| Formula | Case | Method | Result |
|---|---|---|---|
| the reaction Ru(acac)* + H* → Ru* + Hacac* on Ru(0001) | Hacac: acetylacetone (enol), acac: acetylacetonate | rev-vdW-DF2 | stretched Ru-C bond length in the TS geometry (bond breaking) 3.02 Å; d(O–H) at the transition state for the incipient bond 1.30 Å; magnitude of the TS imaginary frequency with the slab atoms held fixed 1215 cm-1; Bader charge on the adsorbate in the transition state (net) -0.43 e; change in forward activation energy on including zero-point energy -0.14 eV |
| reaction Ru(dmbd)(CO)3* → Ru(dmbd)(CO)2* + CO* on Al-terminated RuAl(100) | dmbd: 2,3-dimethylbutadiene | rev-vdW-DF2 | stretched Ru-C bond length in the TS geometry (bond breaking) 2.67 Å; magnitude of the TS imaginary frequency with the slab atoms held fixed 24 cm-1; Bader charge on the adsorbate in the transition state (net) -2.58 e; change in forward activation energy on including zero-point energy -0.05 eV |